DFT results

the reaction NiI* → Ni* + I* on Ni/Si-terminated NiSi(111) was studied in optB88-vdW//rev-vdW-DF2 (remark: this method puts whole depositions too far uphill), where its reaction energy at infinite separation of the adsorbed species equals 0.08 eV.

the reaction N(CH3)2* + N2H4* → HN(CH3)2* + NH2NH* on Mo(111) was studied in optB88-vdW//rev-vdW-DF2 (remark: not checked against measurements), where its reaction energy at infinite separation of the adsorbed species equals -0.57 eV.

Within r²SCAN+rVV10//rev-vdW-DF2, H<sub>2</sub>(ads) → 2 H(ads) on Ir(111) covered with 5.8 CO nm⁻² (1.03 nm² surface supercell) (remark: not checked against measurements) is found to have a reaction energy at infinite separation of the adsorbed species of -0.96 eV.

Within optB88-vdW//rev-vdW-DF2, CHNH* → CH* + NH* on Si-terminated PtSi(011) (lattice parameters b < a < c) (remark: not checked against measurements; the surface itself rearranges) is found to have a reaction energy at infinite separation of the adsorbed species of 0.70 eV.

Within optB88-vdW//rev-vdW-DF2, the reaction CH2NH2* → CH2NH* + H* on Al/Co-terminated CoAl(110) (remark: not checked against measurements) is found to have a reaction energy at infinite separation of the adsorbed species of -0.74 eV.

Within rev-vdW-DF2//r²SCAN+rVV10, the reaction SiH4(g) → SiH3* + H* (dissociative adsorption) at neighbouring atoms of two dimers in one row (bare Ge and bare Ge) on bare Si(001)-2×1 surface (surface cell area 2.36 nm²) (remark: not checked against measurements; a state with two lone dangling bonds may have a lower, spin-polarized form) is found to have an overall reaction energy, from the separated reactants to the product of -1.03 eV.

The reaction [C2H3O2]* + TiCl4 → Cl* + [C2H3O2]TiCl3* at a full inhibitor layer of acetic acid (bound by AcOH → C2H3O2* + ½ H2; 5.6 per nm²) on bare TiN(100) slab (1.78 nm² surface unit cell) was studied in optB88-vdW//r²SCAN+rVV10 (remark: not checked against measurements), where its ΔE<sub>r</sub> for forming the adsorbed products from the non-interacting reactants equals -0.34 eV.

Within HSE06-D3(BJ)//r²SCAN+rVV10, the reaction PH2* → PH* + H* (decomposition of an adsorbed fragment; the group's H moves to a surface Si atom that is two bonds from its site, and its P atom bonds to a surface Si atom that is bonded to its site) at the two atoms of one dimer (Si-PH2 and Si-H) on otherwise clean Si(001)-(2×1) with one P substituent in the nearest equivalent top site unbonded to the site (surface cell area 2.36 nm²) (remark: not checked against measurements; a bare dimer is flat rather than buckled in some state; its electronic state is in doubt) is found to have a reaction energy, E(products) − E(reactants) of -0.16 eV.

Within rev-vdW-DF2, the reaction Cu(iPr-amd)* → Cu* + iPr-amd* on Al-terminated θ-CuAl2(001) (iPr-amd: N,N'-diisopropylacetamidinate) (remark: this method puts whole depositions too far uphill; the surface itself rearranges) is found to have a reaction energy at infinite separation of the adsorbed species of -0.09 eV.

Within RPBE//rev-vdW-DF2, the reaction Co(acac)* + H* → Co* + Hacac* on Si-terminated CoSi2(111) (Hacac: acetylacetone (enol), acac: acetylacetonate) (remark: this method puts whole depositions too far uphill) is found to have a reaction energy at infinite separation of the adsorbed species of 0.48 eV.

Within rev-vdW-DF2, the reaction MoO(OH)* + H* → MoO* + H2O* on Mo/Si-terminated tetragonal MoSi2(110) (remark: this method puts whole depositions too far uphill) is found to have a reaction energy at infinite separation of the adsorbed species of 1.56 eV.

Within RPBE//rev-vdW-DF2, the reaction of adsorbed N,N'-dimethylacetamidinate with adsorbed NH<sub>3</sub> to give adsorbed N,N'-dimethylacetamidine and adsorbed NH<sub>2</sub> on Cu(111) (HMe-amd: N,N'-dimethylacetamidine, Me-amd: N,N'-dimethylacetamidinate) (remark: not checked against measurements) is found to have a reaction energy at infinite separation of the adsorbed species of 0.45 eV.

the CH<sub>3</sub>C(CH)C(CH<sub>2</sub>)CH<sub>3</sub>* + O* → CH<sub>3</sub>C(C)C(CH<sub>2</sub>)CH<sub>3</sub>* + OH* step on the (0001) surface of Ru was studied in optB88-vdW//rev-vdW-DF2 (remark: not checked against measurements), where its reaction energy at infinite separation of the adsorbed species equals 0.39 eV.

Within RPBE//rev-vdW-DF2, c-C5(ads) → CCCCC(ads) on Rh(111) (ring-C5: a ring of bare carbon atoms) (remark: not checked against measurements) is found to have a reaction energy at infinite separation of the adsorbed species of -1.62 eV.

AlH<sub>3</sub>Cl* → AlH<sub>3</sub>* + Cl* on Al/Ir-terminated IrAl(110) was studied in RPBE//rev-vdW-DF2 (remark: this method puts whole depositions too far uphill; a bond is so stretched that an adsorbate may be little more than its pieces), where its reaction energy at infinite separation of the adsorbed species equals 0.52 eV.

Within optB88-vdW//r²SCAN+rVV10, the reaction Ru(tmm)(CO)3 → Ru(tmm)(CO)2* + CO (Ru(tmm)(CO)3 = tricarbonyl(trimethylenemethane)ruthenium) at a full inhibitor layer of octylphosphonic acid (bound by OctPO3H2 + OH* → PC8H18O3* + H2O; 0.7 per nm²) on methyl-functionalized amorphous SiO<sub>2</sub> (model of SiOCH) with 2.8 Si-CH<sub>3</sub>/nm² and 1.4 OH/nm² (1.45 nm² surface unit cell) (remark: not checked against measurements; one patch of a glass that a learned potential made; the slab may have a lower form) is found to have an E(separated products) − E(separated reactants) of 1.01 eV.

Within r²SCAN+rVV10//rev-vdW-DF2, the elementary step SiCl<sub>2</sub>N(CH<sub>3</sub>)<sub>2</sub>* → SiClN(CH<sub>3</sub>)<sub>2</sub>* + Cl* on the Si-terminated (210) surface of TiSi (cell with b < c < a) (remark: not checked against measurements) is found to have a reaction energy at infinite separation of the adsorbed species of -0.17 eV.

the elementary step CCC* → C2* + C* on the Si-terminated (111) surface of C54-TiSi<sub>2</sub> was studied in optB88-vdW//rev-vdW-DF2 (remark: not checked against measurements; the surface itself rearranges), where its reaction energy at infinite separation of the adsorbed species equals 0.16 eV.

The reaction HfI4 → HfI3* + I* on bare platinum(111) (1.07 nm² surface unit cell) was studied in optB88-vdW//r²SCAN+rVV10 (remark: not checked against measurements; its electronic state is in doubt), where its reaction energy before product desorption, relative to the separated reactants, with the surface annealed equals -3.88 eV.

The etch step (*N)SiF3 + COF2(g) → *N(COF) + SiF4(g) (COF2 breaking the last Si-N back bond; once the site has reacted with 2 HF) on a-Si<sub>3</sub>N<sub>4</sub> slab carrying 4.3 F and 4.3 NH per nm² of surface (surface Si with pre-reaction bonds to F of 1.57, 1.58 and 1.58 Å and to N of 1.67 Å, of which the 1.67 Å one breaks, lateral cell area 1.16 nm²) was studied in RPBE//r²SCAN+rVV10 (remark: not checked against measurements; its edge-sharing tetrahedra may be unusually reactive; one patch of a glass that a learned potential made; one site of one small amorphous model; the surface is metastable, as it has a lower form), where its net energy change from isolated reactants to isolated products equals -1.03 eV, its reaction energy before product desorption (relative to isolated reactants) equals -0.89 eV and its E<sub>des</sub> of the gaseous product equals -0.14 eV.

The etch step CH3Cl(g) → CH3 (on 3 Re) + Cl (on 3 Re) (CH3Cl breaking its C-Cl bond) on bare Re(0001) (1.05 nm² cell) was studied in RPBE//r²SCAN+rVV10 (remark: not checked against measurements), where its reaction energy ΔE<sub>r</sub> from the isolated reactants to the product equals -1.61 eV.

Within optB88-vdW//rev-vdW-DF2, the reaction CH3C* → CH3* + C* on Si-terminated NbSi2(10-12) (remark: not checked against measurements) is found to have a reaction energy at infinite separation of the adsorbed species of 0.35 eV.

The reaction Si-H* + Hf(MeCp)2Me(OMe) → Si-Hf(MeCp)2(OMe)* + CH4 (Hf(MeCp)2Me(OMe) = methoxo(methyl)bis(methylcyclopentadienyl)hafnium) on Si(100)-(2×1), with one H on each dimer atom (1.18 nm² cell) was studied in ωB97M-V//r²SCAN+rVV10 (remark: not checked against measurements; the gaseous product is hardly bound there), where its ΔE<sub>r</sub> for forming the adsorbed products from the non-interacting reactants equals -0.82 eV.

Within r²SCAN+rVV10, the reaction O-H* + Ru(EtCp)2 → O-Ru(EtCp)* + EtCpH (Ru(EtCp)2 = bis(ethylcyclopentadienyl)ruthenium) on a-Si<sub>2</sub>N<sub>2</sub>O surface with 1.7 NH<sub>2</sub> nm⁻², 3.4 OH nm⁻² and 3.4 NH nm⁻² (1.18 nm² surface unit cell) (remark: not checked against measurements; its edge-sharing tetrahedra may be unusually reactive; one patch of a glass that a learned potential made; the slab has a lower form) is found to have a ΔE<sub>r</sub> for forming the adsorbed products from the non-interacting reactants of 0.45 eV, an E(separated products) − E(separated reactants) of 2.13 eV, an overall reaction energy, separated reactants to separated products (annealed surface) of 2.03 eV and a ΔE<sub>des</sub> (gaseous product) of 1.69 eV.